Calculated properties

## rutile IrO2
r2SCAN results
remark: not checked against measurements
electron-phonon coupling strength λ: 0.166
λtr (∥ a): 0.182
c-axis transport electron–phonon coupling constant: 0.171
logarithmic mean phonon energy, ω_log: 48.3 meV

## HF2⁻-mediated Ge–Si bond scission in the SiGe model cluster GeHF2-SiH3 in water, with 3 extra explicit water molecules and 1 M etchant, via an associative route
ωB97M-V/SMD//B3LYP-D4 results
remark: this method missed its lab check; B3LYP-D4 and ωB97M-V disagree, so the saddle may be misplaced; ωB97M-V's barriers for Ge and SiGe are far above those from measured etch rates
ΔG‡(25 °C, largest rise from reactants or any earlier minimum): 148.2 kJ mol⁻¹
log10 k (Eyring, per bond, k in s⁻¹, 25 °C, 1 M etchant): -13.2
log_10 of the second-order transition-state theory rate constant per bond in M⁻¹ s⁻¹ (25 °C, dilute limit): -13.2

## a free-standing (112) film of 6 cation layers cut from anatase (I41/amd) TiO2, with 1 HCl taken up on each face per 29 Å² cell
r²SCAN+rVV10 results
remark: the same calculation in HSE06 missed its lab check; sensitive to the arrangement of H; the k-mesh can miss a band edge
ionisation potential from the bulk valence band maximum averaged over the two faces: 8.71 eV

## α-Ga2O3 [R-3c], Na on Ga's site, charge -2
HSE06 results
shortest Na–O distance around Na (×3): 2.10 angstrom
Na–O bond-stretching force constant (3 nearest O neighbours): 5.3 eV/Å²
Na–O distance (4th to 6th nearest O atoms): 2.27 angstrom
Na–O stretching force constant for the 4th to 6th nearest O atoms: 1.6 eV/Å²